Computed values

stannite Cu2CdGeSe4 in I-42m, (101) surface, ending in half a plane of Cd over Se
functional: r2SCAN
surface energy per unit area: 0.52 J/m²

C14 MgIr₂, (101̄2) surface, Mg-terminated, with 2 Ir, Mg and Ir beneath
functional: r2SCAN
surface energy per unit area: 1.93 J/m²

orthorhombic LaIrO₃ in Pnma, (0 0 1) surface, terminated by 2 O, with O beneath
functional: r2SCAN
surface energy per unit area: 1.60 J/m²

tetragonal BaAu₂Se₂ in I4₁/amd, (1 1 0) surface, terminated by a half layer of Au, with BaSe₂ beneath
functional: r2SCAN+rVV10
surface energy per unit area: 0.54 J/m²